Crystal  Space group  Case  Method  Cell volume per atom [Å³ per atom]
1T-hafnium diselenide  P-3m1, #164  3 GPa  SCAN+rVV10  23.3
ZnGaSbTe  R3m  -  r2SCAN+D3(BJ)-ATM  28.4